DFT results

Calculations on interstitial Pt in 4H-SiC [P63mc] (4H polytype, charge -1, spin 1/2, about C1 symmetry, nucleus: C with 4 Si at 1.85 to 1.89 Å, 1.85 Å from the atom with the most spin) with r²SCAN on HSE06 geometries (remark: in a test radical the isotropic part was over 25% off the all-electron value) yield an isotropic ¹³C hyperfine coupling a of 31.9 MHz and an axial ¹³C hyperfine coupling b (A∥ = a + 2b) of 4.18 MHz.

Calculations on a substitutional W impurity in cubic diamond (C) (charge +1, spin 1/2, about D2d symmetry, nucleus: C with 4 C at 1.52 to 1.55 Å, 3.94 Å from the atom with the most spin, mean of 8 alike) with r²SCAN on HSE06 geometries (remark: in a test radical the isotropic part was over 25% off the all-electron value) yield an isotropic ¹³C hyperfine coupling a of 2.37 MHz and an axial ¹³C hyperfine coupling b (A∥ = a + 2b) of 0.59 MHz.